{"compound": "amorphous In-Ga oxide (In:Ga = 1:2)", "system": "In atom (bonded to 6 O; 3.28 Å from the defect) at an O vacancy holding two H (charge +2; as one H on metal and a hydroxyl; the missing O was bonded to 3 Ga; nearest metals Ga at 2.0 Å, Ga at 2.1 Å, Ga at 2.3 Å, Ga at 2.8 Å and Ga at 3.1 Å)", "method": "HSE06 on r²SCAN geometries", "remark": "such values missed their lab check, which had only other elements; a learned potential made the glass", "quadrupole coupling C_Q of ¹¹⁵In [MHz]": 268}